First-principles data

Compound; Symmetry; Case; Method; Remark; Result; experiment
BaLa2Mn2O7; I4/mmm, tetragonal; -; PBEsol; -; "electronic density of states near the Fermi level (within about 0.4 eV) 0.185 states/eV per atom; spin polarisation near the Fermi level -8.47 %; maximum site-projected spin moment 3.271 μ_B"; -
Cs2InCrCl6; Fm-3m; -; PBEsol; not the ground state; atomic volume 28.9 A^3/atom; -
MnAuZn2; I-4m2, tetragonal; -; PBEsol; -; "electronic density of states near the Fermi level (within about 0.4 eV) 0.397 states/eV per atom; spin polarisation near the Fermi level -22.34 %; maximum site-projected spin moment 3.575 μ_B"; -
Fe3Co3Ni; R3m, rhombohedral; (11-20) surface plane, 6.2 Å thick film; PBEsol; -; "average nearest-neighbour interatomic distance 2.365 Å; height difference between the highest and lowest nuclei in the film 5.122 Å; smallest interatomic separation 2.301 Å"; -
La2CoSiGe; Cm, monoclinic; -; BEEF-vdW; doubtful: it includes the strain energy of another functional's geometry; enthalpy of formation -0.63 eV per atom; -
cadmium cyanamide; R-3m, rhombohedral; Ga incorporated on the Cd sublattice, with 25% gallium; HSE06; -; "computed max. energy gap near E_F 1.359 eV; computed energy of the lowest unoccupied state relative to the highest occupied state 0.000 eV"; -
CaAs2; Pnma; (010) surface, 3.8 Å film; HSE06; -; E_vac − E_VBM 4.87 eV; -
Ca2PdPtIn12; I4/mmm, tetragonal; -; r2SCAN; -; computed band gap 0.00 eV; -
MoReS4; C2/m, monoclinic; freestanding sheet, 1L; rev-vdW-DF2; -; electronic density of states near the Fermi level (within about 0.2 eV) 0.353 states/eV per atom; -
In3GaTeSe3; Cm; S substituting for Te (next to 3 In), 1 in 6; LDA; doubtful: it includes the strain energy of another functional's geometry; substitution energy E_sub -1.00 eV; -
Ag3Al5; P4mm; Cd substituting for Al (site 5 of 5), 1 in 20; r2SCAN+rVV10; -; electronic density of states near the Fermi level (within about 0.4 eV) 0.261 states/eV per atom; -
BaAg2BiAs; P4/nmm, tetragonal; -; TM; -; computed band gap 0.00 eV; -
MgMnIn4Se8; R3m; -; PBEsol; doubtful; electronic density of states near the Fermi level (within about 0.4 eV) 0.163 states/eV per atom; -
Ag2CuSbS4; I-42m, tetragonal; I incorporated on the S sublattice, 1 out of 16; r2SCAN+D3(BJ)+SOC; -; electronic density of states near the Fermi level (within about 0.4 eV) 0.305 states/eV per atom; -
YPdAuAg; I-4m2, tetragonal; (100) surface plane, 6.2 Å thick film; HSE06; -; workfunction 3.74 eV; -
B1 magnesium selenide; -; -; M06-2X; -; "computed max. energy gap near E_F 5.303 eV; computed energy of the lowest unoccupied state relative to the highest occupied state 5.303 eV"; MgSe (zinc blende, F-43m): band gap 4.05 eV (300 K)